First-principles data

crystal; system; theory; result
gaseous Hf(CH3O)3Cp; -; ωB97X-D3(BJ); dipole moment 1.52 D
gaseous SiBr(NMe2)2; name: bromobis(dimethylamido)silicon; ωB97M-V without VV10//ωB97X-D3(BJ); dipole moment 2.73 D
gaseous AuMe3(CNMe); CNMe: methyl isocyanide; PBE0-D3(BJ); "dipole moment 6.75 D; HOMO energy, E_HOMO -6.08 eV; calculated E_gap (HOMO-LUMO) 5.27 eV; ZPE correction to the electronic energy 411.5 kJ/mol; absolute entropy at 298 K (standard state) 475 J/(mol K); harmonic wavenumber of the strongest infrared band 2337 cm^-1"
gaseous Ba(NEt2)2; -; PBE0-D3(BJ); "dipole moment 5.49 D; HOMO energy, E_HOMO -4.53 eV; calculated E_gap (HOMO-LUMO) 3.43 eV; ZPE correction to the electronic energy 713.9 kJ/mol; absolute entropy at 298 K (standard state) 555 J/(mol K); harmonic wavenumber of the strongest infrared band 2890 cm^-1"
isolated neutral Sr–In diatomic system; lowest state found, a positive value means In is the positive end of the dipole; scalar-relativistic r²SCAN; "net electric dipole at a pair distance of 0.3 Å -2.07 D; net electric dipole at a pair distance of 0.35 Å -3.48 D; net electric dipole at a pair distance of 0.4 Å -0.53 D; net electric dipole at a pair distance of 0.45 Å -2.12 D; net electric dipole at a pair distance of 0.5 Å -1.59 D; net electric dipole at a pair distance of 0.6 Å -2.84 D"
gaseous AlMe2Br; name: bromodimethylaluminium; ωB97M-V without VV10//ωB97X-D3(BJ); dipole moment 2.14 D
gaseous ScCp2Et; -; PBE0-D3(BJ); "dipole moment 0.75 D; HOMO energy, E_HOMO -5.87 eV; calculated E_gap (HOMO-LUMO) 4.79 eV; ZPE correction to the electronic energy 609.7 kJ/mol; absolute entropy at 298 K (standard state) 471 J/(mol K); harmonic wavenumber of the strongest infrared band 803 cm^-1"
gaseous HfI(NMe2)2; name: bis(dimethylamido)iodohafnium; ωB97M-V without VV10//ωB97X-D3(BJ); dipole moment 3.25 D
isolated neutral V–Cs diatomic system; lowest state found, a positive value means Cs is the positive end of the dipole; scalar-relativistic r²SCAN; "net electric dipole at a pair distance of 0.7 Å -4.30 D; net electric dipole at a pair distance of 0.8 Å -1.46 D; net electric dipole at a pair distance of 0.9 Å 0.83 D; net electric dipole at a pair distance of 1 Å 1.23 D; net electric dipole at a pair distance of 1.1 Å 1.55 D; net electric dipole at a pair distance of 1.2 Å 0.30 D"
gaseous MoOCl(OEt); name: chloro(ethoxo)oxomolybdenum; ωB97M-V without VV10//ωB97X-D3(BJ); dipole moment 3.96 D
gaseous Sn(SiMe3)Cl3; name: trichloro(trimethylsilyl)tin; ωB97M-V without VV10//ωB97X-D3(BJ); dipole moment 6.00 D
gaseous Hf(N(SiH3)2)(CH3)2Cp; -; ωB97X-D3(BJ); dipole moment 1.65 D